Calculated properties

| compound | theory | remark | bond strength as the dissociation enthalpy at T = 298 K [kJ mol⁻¹] |
|---|---|---|---|
| gas-phase reaction NiCl2(OH2) → NiCl2 + H2O | CCSD(T)//PBE0-D3(BJ) | the program warned about an electronic state | 76.4 |